Computed values

We ran GLLB-SC on T2-MgAl2C2 and found that its theoretical electronic band gap is 3.15 eV.
When h-ScN (space group P63/mmc) (started as wurtzite) is calculated with r2SCAN (remark: doubtful: it includes the strain energy of another functional's geometry), the energy relative to the P63/mmc phase is 0.24 meV per atom.
When In2AlGaSb2As2 (space group Fmm2) is calculated with MACE-MPA-0 (machine-learned potential), the Hill shear modulus is 22.32 GPa, the E_VRH is 58.24 GPa, the νH is 0.304, the Vickers hardness HV from an empirical formula is 3.371 GPa, the longitudinal wave velocity of the polycrystalline aggregate is 3.969 km s⁻¹ and the transverse elastic wave velocity in the polycrystal is 2.104 km s⁻¹.
We ran LDA on GaAlNP (space group Pmm2) (-1% isotropic strain within the (001) plane) (remark: doubtful) and found that its density of states within about 0.2 eV of the Fermi energy is 0.060 states/eV per atom.
When MgSnN2 (space group P3m1) is calculated with PET-OMat-S+D3(BJ) (machine-learned potential), the lowest Γ-point phonon frequency excluding acoustic modes (imaginary reported as negative) is 127.6 cm^-1.
We ran LAK on BaSrFeBiO6 (space group F-43m) (remark: not the ground state) and found that its magnetic moment per atom is 0.33 μB/atom.
We ran PET-OMat-S (machine-learned potential) on SnGe2Te3 (space group P-3m1) (+3% uniaxial strain along [11-20]) and found that its atomic volume is 29.2 A^3/atom.
When Cs2LiInCl6 (space group R-3m) (-0.8% isotropic strain within the (0001) plane) is calculated with r2SCAN, the theoretical smallest valence-to-conduction band gap at the same k-point is 3.988 eV.